HSE06 gives Zn incorporated on the Hf sublattice (Zn_Hf) in 1T-HfS2 (P-3m1) a shortest Zn–S bond length, q = 0 of 2.28 Å, a Zn off-site displacement, q = 0 of 0.96 Å, a shortest Zn–S bond length, q = -2 of 2.54 Å and a Zn off-site displacement, q = -2 of 0.02 Å.